Computed values

r²SCAN+rVV10 run on a bilayer of α-In2Se3-type In2S3 (fourfold side up) on α-In2Se3-type In2S3 (fourfold side down) in AbBcA BaCcB stacking, sites lettered from the bottom, anions in capitals, doped by two symmetric gates, carriers at 300 K, atoms held fixed, steps are vacuum above minus below, each extrapolated to the plane midway between the outermost atoms (remark: this method missed its lab check) finished: out-of-plane potential step at electron sheet concentration ns = 3×10¹³ cm⁻² = 1.8 mV
DFT (LDA) run on monolayer MoSe2 on monolayer WSe2 in the antiparallel AbA CbC configuration, sites lettered from the bottom, anions in capitals, strained to a common lattice, doped by two symmetric gates, carriers at 300 K, atoms held fixed, steps are vacuum above minus below, each extrapolated to the plane midway between the outermost atoms (remark: the same calculation in r2SCAN+rVV10 missed its lab check) finished: out-of-plane potential step at electron sheet concentration ns = 3×10¹³ cm⁻² = -121.5 mV
DFT (LDA) run on van der Waals stack of 3 MoSe2 monolayers in AbA/BcB/AbA registry, planes listed from the bottom, A/B/C for anions, doped via symmetric top and back gates, Fermi-Dirac smearing of 300 K, coordinates frozen, lower vacuum potential subtracted from upper, both extrapolated to halfway between the outermost atoms (remark: the same calculation in r2SCAN+rVV10 missed its lab check) finished: out-of-plane potential step at electron sheet concentration ns = 3×10¹³ cm⁻² = 0.0 mV
DFT (LDA) run on 3R-stacked bilayer MoS2 (AbA BcB), planes listed from the bottom, A/B/C for anions, doped via symmetric top and back gates, Fermi-Dirac smearing of 300 K, coordinates frozen, lower vacuum potential subtracted from upper, both extrapolated to halfway between the outermost atoms (remark: the same calculation in r2SCAN+rVV10 missed its lab check) finished: out-of-plane potential step at electron sheet concentration ns = 3×10¹³ cm⁻² = -44.3 mV